When an ordered monolayer of the alcohol C12H26O (R-OH → RO* + H*, R = dodecyl, H* on a surface anion) on bare α-Al2O3(0001) is calculated with BEEF-vdW on rev-vdW-DF2 geometries (remark: this kind of calculation missed its lab check), the most favourable monolayer density in terms of energy per molecule (of 2.56, 3.41 and 5.11) is 2.56 molecules/nm².
We ran optB88-vdW//rev-vdW-DF2 on Co(CO) on the Si-terminated (111) surface of CoSi₂ (remark: the same calculation in rev-vdW-DF2 missed its lab check) and found that its energy of formation from Co(s), CH₄(g), H₂O(g) and H₂(g) is 0.44 eV.
We ran transition-state theory on optB88-vdW//r2SCAN+rVV10 on the reaction HfCp(NMe2)3 → C11H22HfN3* + H* (by C-H scission; HfCp(NMe2)3 = (cyclopentadienyl)tris(dimethylamido)hafnium) at a full inhibitor layer of benzotriazole (bound by benzotriazole → C6H5N3*; 1.9 per nm²), less one molecule per cell, on clean ruthenium (0001) surface (surface cell area 1.57 nm², p = 10 Pa) (remark: not checked against measurements; a spectator ligand has slipped on or left its metal; assumes that the H is carried off; with estimated vibrations) and found that its log₁₀ of the net reaction rate per surface site (s⁻¹) at 150 °C, side reactions ignored is 3.7, its log₁₀ of the net reaction rate per surface site (s⁻¹) at 250 °C, side reactions ignored is 1.9 and its log₁₀ of the net reaction rate per surface site (s⁻¹) at 350 °C, side reactions ignored is 0.5.
When single Mg atom on bicrystalline freestanding monolayer h-BN, 21.8° tilt boundary, 5-7 ring structure with B-B bonds is calculated with r2SCAN+rVV10 (remark: this method missed its lab check), the binding energy at the global-minimum site with respect to the free atom, positive if bound is 0.24 eV, the transition-state energy for penetration relative to the free atom is 4.35 eV, the relative energy of the deepest site (zero: Mg atom in its bulk) is 1.57 eV, the energy relative to bulk Mg at the transition state for passing through is 6.16 eV, the ΔE_min (ref. adatom on pristine sheet) is -0.10 eV and the energy relative to an adatom on the pristine sheet at the transition state for passing through is 4.49 eV.
We ran r2SCAN+rVV10 on the reaction [C5H9O2]* + Ru(EtCp)2 → EtCp* + [C5H9O2]Ru(EtCp) (Ru(EtCp)2 = bis(ethylcyclopentadienyl)ruthenium) at a full inhibitor layer of pivalic acid (bound by tBuCOOH + NH2* → C5H9O2* + NH3; 3.4 per nm²) on NH₂/NH-terminated amorphous Si₃N₄ (4.3 NH₂/nm², 4.3 NH/nm²) (1.16 nm² of surface per supercell) (remark: not checked against measurements; from a constrained structure, not a true saddle; its edge-sharing tetrahedra may be unusually reactive; one patch of a glass that a learned potential made; other bonds change too; the slab has a lower form) and found that its transition-state energy relative to the separated reactants is 8.77 eV and its E_TS − E_IS, with the adsorbed state as initial state (IS) is 9.40 eV.
When the surface reaction cyclo[C(CH₃)(SiI₂)CHCHCHCH](ads) → cyclo[C(CH₃)(SiI)CHCHCHCH](ads) + I(ads) on PtSi(011) (Si termination, b < a < c setting) is calculated with r2SCAN+rVV10//rev-vdW-DF2 (remark: the same calculation in rev-vdW-DF2 missed its lab check; the saddle has no imaginary mode on a rigid slab), the reaction barrier measured from the adsorbed reactant is 0.57 eV.
We ran PBE0-D3(BJ)//ωB97X-D3(BJ) on the gas-phase abstraction Ru(C2H5)Cp(CO)2 + CH3 → Ru(C2H4)Cp(CO)2 + CH4 (remark: the same calculation in ωB97M-V missed its lab check on activation energies) and found that its ΔH‡ (298 K, doublet path, vs. separated reactants) is 25.4 kJ mol⁻¹.
We ran r²SCAN on an O atom (bonded to 1 In, 1 Ga and 2 Zn at 1.86 to 2.20 Å) in amorphous In-Ga-Zn-O (In:Ga:Zn = 1:4:1) (defect-free, melt-quenched sample 2) (remark: such values missed their lab check; a learned potential made the glass) and found that its ¹⁷O quadrupole coupling constant (C_Q) is -3.05 MHz and its asymmetry parameter η of the electric field gradient tensor is 0.39.
When SrGeO₃ with the perovskite structure (SG I4/mcm, σ_ij = 0, pseudocubic a ≤ b ≤ c) is calculated with LDA (remark: the same calculation in r2SCAN+rVV10 missed its lab check; its symmetry isn't settled), the soft-mode wavenumber along a is 181 cm-1, the wavenumber of the soft transverse optical phonon polarised along b is 181 cm-1 and the wavenumber of the soft transverse optical phonon polarised along c is 188 cm-1.
We ran B3LYP-D4/C-PCM with no outer waters on [Sn(NH₂OH)(H₂O)₅]2+ (solvent: water) (distorted pentagonal pyramidal, singlet, ligand bound by 1 O on N, protonated at amine N; ligand, in any protonation state: hydroxylamine) and found that its highest vibrational wavenumber in the harmonic approximation is 3841 cm-1.
When the reaction [CH3O]* + Mo(NtBu)2(NMe2)2 → NMe2* + [CH3O]Mo(NtBu)2(NMe2) (Mo(NtBu)2(NMe2)2 = bis(tert-butylimido)bis(dimethylamido)molybdenum) at a full inhibitor layer of trimethoxy(propyl)silane (bound by Si(nPr)(OMe)3 → SiC5H13O2* + CH3O*; 1.7 per nm²) on clean (100) surface of TiN (1.78 nm² of surface per supercell) is calculated with r2SCAN+rVV10 (remark: an unconfirmed saddle), the Bader charge of the reacting Ti atom at the transition state is 1.91 e, the Bader charge of the reacting O atom at the transition state is -1.20 e, the Bader charge of the reacting Mo atom at the transition state is 2.32 e and the Bader charge of the reacting N atom at the transition state is -1.16 e.
When OH on suspended monolayer hexagonal BN (coverage 0.74 × 10¹⁴ cm⁻², molecular state) is calculated with r2SCAN+rVV10, the Bader charge on the adsorbate (net, positive for electron loss) is -0.55 e, the adsorption-induced vacuum level shift is 0.02 eV and the unsigned net spin moment of the adsorbate by Hirshfeld population analysis is 0.33 Bohr magnetons.